Calculated properties

| Formula | System | Theory | Remark | Quadrupole coupling C_Q of ⁷¹Ga [MHz] |
|---|---|---|---|---|
| amorphous InGaZnO4 (cooled at 3 K/ps) | Ga atom (bonded to 4 O; 3.83 Å from the defect) at an O vacancy holding one H (charge -1; as H on metal; the missing O was bonded to 2 Ga and 2 Zn; nearest metals Zn at 1.3 Å, Zn at 1.6 Å, Ga at 2.3 Å, In at 2.8 Å and Ga at 3.2 Å) | LAK on r2SCAN geometries | such values missed their lab check; a learned potential made the glass; it may ionize in a larger cell; metals trap two of the electrons, and in HSE06 such forms are almost never as stable as charge +1; the sign means little, as η is near 1 | 18.0 |